{"formula": "Mg diffusion in bulk hcp Ru", "xc": "PBEsol", "remark": "the same calculation in r2SCAN missed its lab check", "Mg–V pair migration energy (Ru sites) [eV]": 2.43}